Computed values

According to rev-vdW-DF2, OCHC(C)CHO* → CHC(C)CHO* + O* on Ir(100) (remark: this method missed its lab check) has a barrier height from the adsorbed reactant to the transition state of 1.50 eV.
According to RPBE//rev-vdW-DF2, dissociation of adsorbed Ru(acac)2(CO)2 into Ru(acac)(CO)2* and acac* on ruthenium(0001) bearing an H precoverage of 5.0 nm⁻² (1.59 nm² cell, acac: acetylacetonate) (remark: the search may have missed a lower arrangement of the layer; DFT didn't follow the whole path; the reactant is unbound in this method, so this means little) has a barrier height from the adsorbed reactant to the transition state of 0.84 eV.
At the RPBE//rev-vdW-DF2 level, Al(CH3)2Cl(ads) → Al(CH3)2(ads) + Cl(ads) on Me-amd-precovered (3.0 nm⁻²) Al/Ni-terminated NiAl(110) (1.64 nm² cell, Me-amd: N,N'-dimethylacetamidinate) (remark: the reactant is unbound in this method, so this means little) shows a barrier height from the adsorbed reactant to the transition state of 3.03 eV.
At the optB88-vdW//rev-vdW-DF2 level, the reaction HCOOH* → HCO* + OH* on Mo(321) precovered with 10.8 F per nm² (1.11 nm² cell) (remark: the same calculation in rev-vdW-DF2 missed its lab check on clean surfaces' barriers) shows a barrier height from the adsorbed reactant to the transition state of 0.51 eV and a difference in gas-referenced transition-state energy between the covered and clean surfaces (covered − clean) of 1.33 eV.
At the RPBE//rev-vdW-DF2 level, the elementary step RhCl(CO)2* → RhCl(CO)* + CO* on Rh(211) at an Si precoverage of 3.7 nm⁻² (1.07 nm² cell) (remark: a bond is so stretched that an adsorbate may be little more than its pieces; a ligand is bound by another atom than usual; an adsorbed state may be short-lived; it may split as it lands; the top lies below the separated reactants or products) shows a barrier height from the adsorbed reactant to the transition state of -0.01 eV.